Ag$_{13}$In$_3$ [Amm2], Hg at the In position (HgIn) (next to 11 Ag and 1 In), 1 out of 6
functional: r2SCAN
remark: doubtful
density of states within about 0.4 eV of the Fermi level: 0.251 states/eV per atom

RbSe [P31m], K substituting for Rb (site 1 of 2), 1 in 18
functional: GW (G₀W₀@r2SCAN)
calculated widest gap near the Fermi level: 2.947 eV
calculated gap between filled and empty levels: 2.947 eV

chalcopyrite AgGaS$_2$ [I$\bar{4}$2d], (110) face, 4.0 Å thick layer
functional: HSE06@PBE
calculated band gap: 3.64 eV
observed: bulk AgGaS2 (I-42d): band gap 2.62 eV (298 K)

Hf4CN3 [C2/m]
functional: HSE06
density of states within about 0.4 eV of the Fermi level: 0.224 states/eV per atom

SrAgCuGe$_2$ [I$\bar{4}$m2]
functional: PBEsol
density of states within about 0.4 eV of the Fermi level: 0.328 states/eV per atom
shear modulus (Hill average): 39.26 GPa
Young's modulus (Hill average): 100.7 GPa
elastic constant C11: 138.6 GPa
elastic constant C12: 28.42 GPa
elastic constant C13: 57.41 GPa

HfZr$_2$SnSe$_8$ [P$\bar{3}$m1], neutral Sn-on-Hf antisite defect (SnHf), supercell size: 48 atoms, reference: pure elements
functional: rVV10
formation energy: 3.26 eV

Ca$_4$ZnAl [P4/mmm], (110) face, 5.2 Å thick layer
functional: r2SCAN
work function: 2.80 eV

beta-InSe [P63/mmc], Rh substituting for Se, 1 in 16
functional: r2SCAN
remark: doubtful: it includes the strain energy of another functional's geometry
substitution energy: 3.34 eV

Sc$_3$Ir$_2$Co [P$\bar{3}$m1], neutral Ir vacancy (VIr) (site 2 of 3), periodic cell with 36 atoms
functional: r2SCAN
density of states within about 0.4 eV of the Fermi level: 0.432 states/eV per atom
spin polarisation near the Fermi level: -4.53 %
net spin moment of the cell: 2.91 μB
largest spin moment on one atom: 1.359 μB

SrAl$_2$Te$_4$ [Cccm], neutral Al vacancy (VAl), periodic cell with 28 atoms
functional: revM06
calculated gap between filled and empty levels: 0.000 eV

Na$_2$CrO$_4$ [I$\bar{4}$2m], (100) face, 11.0 Å thick layer
functional: HSE12s
calculated band gap: 4.61 eV

TiMnRuAl [F$\bar{4}$3m], Co at the Mn position (CoMn), 1 out of 8
functional: r2SCAN
remark: doubtful
lattice constant a: 6.055 Å
mean distance from the doped site to its 8 nearest neighbours: 2.571 Å
change in volume per atom: -2.523 %

Zr$_2$CuGe$_4$ [Cmcm], Si at the Ge position (SiGe) (site 3 of 4), Si doping level: 6.25%
functional: OFR2
density of states within about 0.4 eV of the Fermi level: 0.322 states/eV per atom

TiIrCuAl [F-43m], Co substituting for Ir, 1 in 8
functional: AM05
remark: doubtful: it includes the strain energy of another functional's geometry
substitution energy: 0.93 eV

NbMoCr$_2$C$_2$ [P4mm], (110) face, 8.6 Å thick layer
functional: TM
remark: doubtful: it includes the strain energy of another functional's geometry
surface energy: 2.18 J/m2

CaLa$_2$Se$_4$ [P2/m]
functional: r2SCAN+D3(BJ)-ATM
calculated widest gap near the Fermi level: 1.694 eV
calculated gap between filled and empty levels: 1.694 eV

In$_3$Al$_5$N$_7$P [P3m1], neutral In-on-Al antisite defect (InAl) (site 5 of 5), supercell size: 48 atoms, reference: pure elements
functional: mBEEF
remark: doubtful: it includes the strain energy of another functional's geometry
formation energy: 1.97 eV

In$_5$N$_3$P$_2$ [R3m]
functional: PBEsol
elastic Debye temperature: 308.7 K

wurtsalt ZnZrN2 [P3m1], (11-20) surface, 4.9 Å film
functional: r2SCAN+rVV10
ionization potential: 4.32 eV

MgSnIn$_4$Se$_8$ [R3m], neutral In vacancy (VIn) (4-fold site), supercell size: 28 atoms, reference: pure elements
functional: r2SCAN
formation energy: 0.29 eV

SrPtPdO6 [P312]
functional: SevenNet-0 (machine-learned potential)
volume: 14.5 Å³/atom

FeCo$_3$Pd$_2$ [P3m1]
functional: r2SCAN
magnetic moment: 1.56 μB/atom

InGa$_3$Al$_2$N$_6$ [P31m]
functional: r2SCAN+rVV10
formation energy: -0.93 eV/atom

CuIn$_3$ [P2$_1$/m], (010) face, 7.9 Å thick layer
functional: r2SCAN
surface energy: 0.65 J/m2

CaPdCuZn [R3m]
functional: PET-OMat-S (machine-learned potential)
lowest optical phonon at the zone centre (negative if imaginary): 79.19 cm⁻¹

LaNpAu$_4$Ge$_4$ [Cmmm]
functional: r2SCAN-L
density of states within about 0.4 eV of the Fermi level: 1.108 states/eV per atom

Sr$_2$MgAg [P4/mmm], (110) face, 11.1 Å thick layer
functional: HSE06
calculated band gap: 0.00 eV

hexagonal MnCoGe
functional: PBEsol+DMFT
largest lasting moment of a d shell in the paramagnet: 3.139 μB
largest instantaneous moment of a d shell: 3.381 μB

Cs2CeCl6 (dicesium cerium hexachloride) [Fm-3m, cubic], (111) slab, 18.3 Å slab
functional: PBEsol
surface energy: 0.05 J/m2

B2 USb, (110) face, 15.6 Å thick layer
functional: r2SCAN
surface energy: 0.64 J/m2

CaV$_2$O$_5$ [P2$_1$/m], Hf at the Ca position (Hf$_\text{Ca}$), 1 out of 4
functional: r2SCAN
remark: doubtful: the result may have an error that comes from the set-up or the analysis
calculated widest gap near the Fermi level: 0.324 eV

CeH2P2O6 [P-3m1, trigonal]
functional: rVV10
formation energy: -2.18 eV/atom